First-principles data

* ordered CdTe0.5S0.5 (Pna2_1, no. 33), (100) slab: r2SCAN+rVV10 E_surf 0.4 J m⁻²
* Ca3Au2Bi2 (Immm): r2SCAN+rVV10 bulk elastic modulus 49 GPa